First-principles data

According to r2SCAN, PdPu2S4Tl [Cmcm] has a density of states at the Fermi level with spin-orbit coupling of 0.86 per eV per atom.
At the r2SCAN level, O11Rb2Sb4 [C2/m] shows a bulk-to-shear modulus ratio of 1.94, a longitudinal speed of sound of 5.21 km/s, a speed of sound (transverse waves) of 2.88 km/s, a Debye sound velocity v_D of 3.21 km/s, a Debye temperature of 381 K and a κ_min of 0.97 W/(m·K).